β-Ga$_{2}$O$_{3}$, tungsten-on-gallium substitution, 6-fold O-coordinated Ga site, mean distance 2.00 Å, total magnetic moment 0 μB for q = +3 and 1 μB for q = +2 | DD-r²SCAN (remark: the host also self-traps holes; such values missed their lab check) | emission width at 0 K (hole capture at charge +2): 0.55 eV
Si-I, tin–vacancy pair, spin magnetic moments of 1 and 2 μB in charge states +1 and 0, respectively | HSE06 (remark: it has rearranged away from the named sites; the spin is unsure; such values missed their lab check) | emission width at 0 K (electron capture at charge +1): 0.08 eV | emission width at 0 K (hole capture at charge 0): 0.06 eV
beta-Si$_{3}$N$_{4}$, pair made of a vacant nitrogen site and antisite silicon on the nitrogen sublattice, 3-fold Si-coordinated N site (mean distance 1.73 Å) and 3-fold Si-coordinated N site (mean distance 1.74 Å), total magnetic moment 1 μB for q = +1 and 0 μB for q = 0, metastable configuration for q = 0 | HSE06 (remark: such values missed their lab check) | emission width at 0 K (electron capture at charge +1): 0.59 eV | emission width at 0 K (hole capture at charge 0): 0.58 eV
diamond-cubic Ge, antimony–vacancy pair, spin magnetic moments of 1 and 2 μB in charge states 0 and -1, respectively | DD-r²SCAN (remark: the spin is unsure; depends on the cell's size; such values missed their lab check) | emission width at 0 K (electron capture at charge 0): 0.04 eV | emission width at 0 K (hole capture at charge -1): 0.01 eV
m-HfO$_{2}$, silicon-on-hafnium substitution, spin magnetic moments of 1 and 0 μB in charge states -1 and -2, respectively | HISS (remark: the host also self-traps holes; such values missed their lab check) | emission width at 0 K (hole capture at charge -2): 0.65 eV
C [Fd-3m], Mo on C's site, net spin 2 μB at charge 0 and 1 μB at charge -1 | HSE06 (remark: such values missed their lab check) | emission width at 0 K (electron capture at charge 0): 0.11 eV | emission width at 0 K (hole capture at charge -1): 0.11 eV
4H-SiC [P6$_{3}$mc, hexagonal], rhodium interstitial defect, spin magnetic moments of 1 and 2 μB in charge states +2 and +1, respectively | DD-r²SCAN (remark: the spin is unsure; such values missed their lab check) | emission width at 0 K (electron capture at charge +2): 0.37 eV
hexagonal GaN, pair made of a hydrogen interstitial defect and a vacant gallium site, spin magnetic moments of 1 and 2 μB in charge states +1 and 0, respectively | HSE06 (remark: the spin is unsure; may be a broken-symmetry spin state; such values missed their lab check) | emission width at 0 K (electron capture at charge +1): 0.31 eV
bixbyite In2O3 [Ia-3], vacancy of O next to interstitial H, net spin 0 μB at charge +3 and 1 μB at charge +2 | r2SCAN (remark: one charge is never the lowest (negative U); the pair isn't bound at some charges; the host also self-traps holes; such values missed their lab check) | emission width at 0 K (hole capture at charge +2): 0.36 eV
zinc-blende SiGe [F-43m], Co on Si's site, an ordered alloy, net spin 2 μB at charge -1 and 3 μB at charge -2 | HSE06 (remark: such values missed their lab check) | emission width at 0 K (electron capture at charge -1): 0.09 eV | emission width at 0 K (hole capture at charge -2): 0.07 eV
indium gallium zinc oxide (InGaZnO$_{4}$) [P2/m, monoclinic], oxygen–gallium divacancy, ordered cation arrangement, at the O site with 2 Ga and 2 Zn nearest neighbours, mean distance 1.99 Å, net magnetization 1 μB in charge state +2 and 2 μB in charge state +1, metastable structure in charge state +2 | HISS (remark: may be a broken-symmetry spin state; one charge is never the lowest (negative U); such values missed their lab check) | emission width at 0 K (electron capture at charge +2): 0.51 eV
α-quartz SiO2 [P3221], vacancy of O next to a vacancy of Si, net spin 1 μB at charge -1 and 0 μB at charge -2 | HISS (remark: it has rearranged away from the named sites; such values missed their lab check) | emission width at 0 K (electron capture at charge -1): 0.67 eV
m-ZrO$_{2}$, osmium-on-zirconium substitution, spin magnetic moments of 2 and 3 μB in charge states +2 and +1, respectively | DD-r²SCAN (remark: a lower electronic state was found; such values missed their lab check) | emission width at 0 K (electron capture at charge +2): 0.58 eV